{"compound": "amorphous InGaZnO4", "system": "O atom (neighbours Ga at 1.89 Å (which has 4 O), Zn at 1.93 Å (4 O), In at 2.02 Å (4 O); 3.0 Å from the defect) at an O vacancy holding one H (charge 0; as H on metal; the missing O was bonded to 2 In, 1 Ga and 1 Zn; nearest metals In at 1.9 Å, In at 2.1 Å, Zn at 2.2 Å, Ga at 3.3 Å and Ga at 3.4 Å)", "method": "LAK on r2SCAN geometries", "remark": "not checked against measurements; a learned potential made the glass; it may ionize in a larger cell; this form is never the stable one in HSE06", "¹⁷O a_iso [MHz]": -40.0, "smallest-magnitude principal value of the ¹⁷O hyperfine tensor [MHz]": -29.4, "¹⁷O hyperfine coupling Ayy (intermediate-magnitude principal value) [MHz]": -29.6, "¹⁷O HFC tensor principal value of greatest magnitude [MHz]": -60.8}
{"compound": "glassy Ga2O3", "system": "O atom (neighbours Ga at 1.86 Å (which has 3 O), Ga at 1.88 Å (5 O), Ga at 1.91 Å (4 O); 2.6 Å from the defect) at an O vacancy holding one H (charge 0; as H on metal; the missing O was bonded to 3 Ga; nearest metals Ga at 1.9 Å, Ga at 2.0 Å, Ga at 3.0 Å, Ga at 3.0 Å and Ga at 3.0 Å)", "method": "HSE06 on r2SCAN geometries", "remark": "not checked against measurements; a learned potential made the glass; this form is never the stable one in HSE06", "¹⁷O a_iso [MHz]": -103, "smallest-magnitude principal value of the ¹⁷O hyperfine tensor [MHz]": -91.0, "¹⁷O hyperfine coupling Ayy (intermediate-magnitude principal value) [MHz]": -91.0, "¹⁷O HFC tensor principal value of greatest magnitude [MHz]": -126}
{"compound": "indium gallium oxide (amorphous, 1 In per 5 Ga)", "system": "O atom (neighbours Ga at 1.86 Å (which has 3 O), Ga at 1.86 Å (4 O), Ga at 2.18 Å (4 O); 2.16 Å from the defect) at an O vacancy (charge +1; the missing O was bonded to 3 Ga; nearest metals Ga at 1.2 Å, Ga at 1.8 Å, Ga at 3.3 Å, Ga at 3.6 Å and Ga at 3.6 Å)", "method": "HSE06 on r2SCAN geometries", "remark": "not checked against measurements; a learned potential made the glass; this form is never the stable one in HSE06", "¹⁷O a_iso [MHz]": -233, "smallest-magnitude principal value of the ¹⁷O hyperfine tensor [MHz]": -215, "¹⁷O hyperfine coupling Ayy (intermediate-magnitude principal value) [MHz]": -215, "¹⁷O HFC tensor principal value of greatest magnitude [MHz]": -268}
{"compound": "gallium zinc oxide (amorphous, 1 Ga per 1 Zn)", "system": "O atom (neighbours Ga at 1.83 Å (which has 3 O), Ga at 1.86 Å (4 O), Zn at 2.18 Å (4 O); 2.8 Å from the defect) at an O vacancy (charge +1; the missing O was bonded to 1 Ga and 2 Zn; nearest metals Zn at 1.7 Å, Ga at 1.9 Å, Zn at 2.1 Å, Ga at 3.1 Å and Ga at 3.4 Å)", "method": "LAK on r2SCAN geometries", "remark": "not checked against measurements; a learned potential made the glass; this form is never the stable one in HSE06", "¹⁷O a_iso [MHz]": -39.5, "smallest-magnitude principal value of the ¹⁷O hyperfine tensor [MHz]": -24.5, "¹⁷O hyperfine coupling Ayy (intermediate-magnitude principal value) [MHz]": -24.9, "¹⁷O HFC tensor principal value of greatest magnitude [MHz]": -69.2}
{"compound": "amorphous 1:4:1 indium-gallium-zinc oxide", "system": "O atom (neighbours Ga at 1.86 Å (which has 4 O), Ga at 1.88 Å (3 O), Zn at 2.12 Å (4 O), Ga at 2.19 Å (5 O); 3.27 Å from the defect) at an O vacancy (charge +1; the missing O was bonded to 1 In and 3 Ga; nearest metals Ga at 1.8 Å, Ga at 2.1 Å, Ga at 2.5 Å, In at 2.5 Å and Ga at 3.2 Å)", "method": "LAK on r2SCAN geometries", "remark": "not checked against measurements; a learned potential made the glass; this form is never the stable one in HSE06", "¹⁷O a_iso [MHz]": -34.8, "smallest-magnitude principal value of the ¹⁷O hyperfine tensor [MHz]": -25.9, "¹⁷O hyperfine coupling Ayy (intermediate-magnitude principal value) [MHz]": -26.2, "¹⁷O HFC tensor principal value of greatest magnitude [MHz]": -52.4}
{"compound": "gallium zinc oxide (amorphous, 2 Ga per 1 Zn)", "system": "O atom (neighbours Ga at 1.86 Å (which has 3 O), Ga at 1.87 Å (4 O), Ga at 2.06 Å (5 O); 2.69 Å from the defect) at an O vacancy holding one H (charge 0; as H on metal; the missing O was bonded to 2 Ga and 1 Zn; nearest metals Ga at 1.6 Å, Ga at 1.8 Å, Zn at 2.1 Å, Ga at 3.2 Å and Ga at 3.3 Å)", "method": "DFT-r2SCAN", "remark": "not checked against measurements; a learned potential made the glass; this form is never the stable one in HSE06", "¹⁷O a_iso [MHz]": -50.3, "smallest-magnitude principal value of the ¹⁷O hyperfine tensor [MHz]": -36.1, "¹⁷O hyperfine coupling Ayy (intermediate-magnitude principal value) [MHz]": -36.7, "¹⁷O HFC tensor principal value of greatest magnitude [MHz]": -78.0}
{"compound": "amorphous 1:2:1 indium-gallium-zinc oxide", "system": "O atom (neighbours Ga at 1.82 Å (which has 4 O), In at 2.11 Å (5 O), In at 2.14 Å (4 O); 3.98 Å from the defect) at an O vacancy holding one H (charge 0; as H on metal; the missing O was bonded to 1 In, 1 Ga and 1 Zn; nearest metals Ga at 1.8 Å, In at 2.1 Å, Zn at 2.5 Å, Ga at 2.9 Å and Zn at 3.1 Å)", "method": "LAK on r2SCAN geometries", "remark": "not checked against measurements; a learned potential made the glass; it may ionize in a larger cell; this form is never the stable one in HSE06", "¹⁷O a_iso [MHz]": -103, "smallest-magnitude principal value of the ¹⁷O hyperfine tensor [MHz]": -95.0, "¹⁷O hyperfine coupling Ayy (intermediate-magnitude principal value) [MHz]": -96.0, "¹⁷O HFC tensor principal value of greatest magnitude [MHz]": -120}
{"compound": "indium zinc oxide (amorphous, 1 In per 2 Zn)", "system": "O atom (neighbours Zn at 1.90 Å (which has 4 O), Zn at 1.98 Å (3 O), Zn at 2.01 Å (4 O), In at 2.36 Å (6 O); 3.77 Å from the defect) at an O vacancy holding one H (charge 0; as H on metal; the missing O was bonded to 1 In and 3 Zn; nearest metals Zn at 2.0 Å, Zn at 2.2 Å, Zn at 2.3 Å, In at 2.4 Å and Zn at 2.7 Å)", "method": "LAK on r2SCAN geometries", "remark": "not checked against measurements; a learned potential made the glass; it may ionize in a larger cell; this form is never the stable one in HSE06", "¹⁷O a_iso [MHz]": -58.6, "smallest-magnitude principal value of the ¹⁷O hyperfine tensor [MHz]": -46.5, "¹⁷O hyperfine coupling Ayy (intermediate-magnitude principal value) [MHz]": -46.7, "¹⁷O HFC tensor principal value of greatest magnitude [MHz]": -82.7}
{"compound": "indium zinc oxide (amorphous, 1 In per 3 Zn)", "system": "O atom (neighbours Zn at 1.92 Å (which has 3 O), Zn at 1.93 Å (4 O), Zn at 2.01 Å (4 O), In at 2.13 Å (6 O); 2.42 Å from the defect) with the most spin in its sphere at interstitial H (charge 0; as H on metal; nearest metals Zn at 1.6 Å, Zn at 1.7 Å, Zn at 2.8 Å, In at 2.9 Å and Zn at 3.4 Å)", "method": "DFT-r2SCAN", "remark": "a learned potential made the glass; the structure isn't a minimum in HSE06; this form is never the stable one in HSE06", "¹⁷O a_iso [MHz]": -29.5, "smallest-magnitude principal value of the ¹⁷O hyperfine tensor [MHz]": -2.2, "¹⁷O hyperfine coupling Ayy (intermediate-magnitude principal value) [MHz]": -2.5, "¹⁷O HFC tensor principal value of greatest magnitude [MHz]": -83.8}
{"compound": "amorphous 4:1:1 indium-gallium-zinc oxide", "system": "O atom (neighbours Ga at 1.85 Å (which has 3 O), Zn at 2.04 Å (4 O), Ga at 2.09 Å (5 O), In at 2.21 Å (5 O); 2.8 Å from the defect) at an O vacancy (charge +1; the missing O was bonded to 1 In, 1 Ga and 2 Zn; nearest metals Ga at 1.7 Å, Zn at 2.3 Å, In at 2.4 Å, Zn at 2.5 Å and Zn at 3.3 Å)", "method": "HSE06 on r2SCAN geometries", "remark": "not checked against measurements; a learned potential made the glass; it may ionize in a larger cell; this form is never the stable one in HSE06", "¹⁷O a_iso [MHz]": -46.7, "smallest-magnitude principal value of the ¹⁷O hyperfine tensor [MHz]": -37.4, "¹⁷O hyperfine coupling Ayy (intermediate-magnitude principal value) [MHz]": -37.7, "¹⁷O HFC tensor principal value of greatest magnitude [MHz]": -65.2}
{"compound": "indium gallium oxide (amorphous, 3 In per 1 Ga)", "system": "O atom (neighbours Ga at 1.84 Å (which has 3 O), Ga at 1.92 Å (4 O), In at 2.26 Å (6 O); 2.2 Å from the defect) at an O vacancy (charge +1; the missing O was bonded to 1 In and 2 Ga; nearest metals Ga at 1.7 Å, In at 2.1 Å, Ga at 2.1 Å, Ga at 3.2 Å and In at 3.2 Å)", "method": "LAK on r2SCAN geometries", "remark": "not checked against measurements; a learned potential made the glass; this form is never the stable one in HSE06", "¹⁷O a_iso [MHz]": -52.7, "smallest-magnitude principal value of the ¹⁷O hyperfine tensor [MHz]": -39.9, "¹⁷O hyperfine coupling Ayy (intermediate-magnitude principal value) [MHz]": -40.5, "¹⁷O HFC tensor principal value of greatest magnitude [MHz]": -77.7}
{"compound": "amorphous 5:1:6 indium-gallium-zinc oxide", "system": "O atom (neighbours Zn at 1.96 Å (which has 4 O), In at 2.10 Å (4 O), In at 2.16 Å (6 O), Ga at 2.19 Å (5 O); 3.34 Å from the defect) at an O vacancy (charge +1; the missing O was bonded to 1 In and 3 Zn; nearest metals Zn at 1.8 Å, In at 2.0 Å, Zn at 2.5 Å, Zn at 2.8 Å and Zn at 3.7 Å)", "method": "LAK on r2SCAN geometries", "remark": "not checked against measurements; a learned potential made the glass; it may ionize in a larger cell; this form is never the stable one in HSE06", "¹⁷O a_iso [MHz]": -62.0, "smallest-magnitude principal value of the ¹⁷O hyperfine tensor [MHz]": -44.0, "¹⁷O hyperfine coupling Ayy (intermediate-magnitude principal value) [MHz]": -44.0, "¹⁷O HFC tensor principal value of greatest magnitude [MHz]": -99.0}
{"compound": "amorphous In-Ga-Zn oxide (In:Ga:Zn = 1:3:6)", "system": "O atom (neighbours Ga at 1.87 Å (which has 3 O), Zn at 1.89 Å (3 O), Zn at 1.91 Å (4 O); 2.96 Å from the defect) at an O vacancy (charge +1; the missing O was bonded to 1 Ga and 3 Zn; nearest metals Zn at 1.8 Å, Ga at 1.8 Å, Zn at 2.4 Å, Zn at 2.7 Å and Zn at 3.3 Å)", "method": "HSE06 on r2SCAN geometries", "remark": "not checked against measurements; a learned potential made the glass; this form is never the stable one in HSE06", "¹⁷O a_iso [MHz]": -52.0, "smallest-magnitude principal value of the ¹⁷O hyperfine tensor [MHz]": -42.8, "¹⁷O hyperfine coupling Ayy (intermediate-magnitude principal value) [MHz]": -43.2, "¹⁷O HFC tensor principal value of greatest magnitude [MHz]": -70.0}
{"compound": "indium zinc oxide (amorphous, 1 In per 1 Zn)", "system": "O atom (neighbours Zn at 2.11 Å (which has 4 O), In at 2.12 Å (5 O), In at 2.15 Å (5 O), In at 2.22 Å (6 O); 3.47 Å from the defect) at an O vacancy (charge +1; the missing O was bonded to 3 In and 1 Zn; nearest metals Zn at 1.8 Å, In at 2.1 Å, In at 2.1 Å, In at 2.9 Å and In at 3.1 Å)", "method": "LAK on r2SCAN geometries", "remark": "not checked against measurements; a learned potential made the glass; it may ionize in a larger cell; this form is never the stable one in HSE06", "¹⁷O a_iso [MHz]": -44.6, "smallest-magnitude principal value of the ¹⁷O hyperfine tensor [MHz]": -35.7, "¹⁷O hyperfine coupling Ayy (intermediate-magnitude principal value) [MHz]": -35.9, "¹⁷O HFC tensor principal value of greatest magnitude [MHz]": -62.3}
{"compound": "gallium zinc oxide (amorphous, 1 Ga per 5 Zn)", "system": "O atom (neighbours Zn at 1.96 Å (which has 4 O), Zn at 1.98 Å (4 O), Zn at 1.98 Å (4 O), Zn at 2.07 Å (4 O); 2.46 Å from the defect) with the most spin in its sphere at interstitial H (charge 0; as H on metal; nearest metals Zn at 1.7 Å, Zn at 1.8 Å, Zn at 3.1 Å, Zn at 3.3 Å and Ga at 3.3 Å)", "method": "DFT-r2SCAN", "remark": "a learned potential made the glass; the structure isn't a minimum in HSE06; this form is never the stable one in HSE06", "¹⁷O a_iso [MHz]": -25.0, "smallest-magnitude principal value of the ¹⁷O hyperfine tensor [MHz]": 2.0, "¹⁷O hyperfine coupling Ayy (intermediate-magnitude principal value) [MHz]": 2.0, "¹⁷O HFC tensor principal value of greatest magnitude [MHz]": -81.0}
{"compound": "amorphous In-Ga-Zn oxide (In:Ga:Zn = 3:1:2)", "system": "O atom (neighbours Zn at 1.99 Å (which has 4 O), In at 2.03 Å (4 O), In at 2.33 Å (4 O), In at 2.38 Å (6 O); 3.02 Å from the defect) at an O vacancy (charge +1; the missing O was bonded to 3 In; nearest metals In at 2.1 Å, In at 2.3 Å, In at 3.0 Å, Zn at 3.4 Å and Zn at 3.4 Å)", "method": "HSE06 on r2SCAN geometries", "remark": "not checked against measurements; a learned potential made the glass; it may ionize in a larger cell; this form is never the stable one in HSE06", "¹⁷O a_iso [MHz]": -96.0, "smallest-magnitude principal value of the ¹⁷O hyperfine tensor [MHz]": -77.0, "¹⁷O hyperfine coupling Ayy (intermediate-magnitude principal value) [MHz]": -78.0, "¹⁷O HFC tensor principal value of greatest magnitude [MHz]": -133}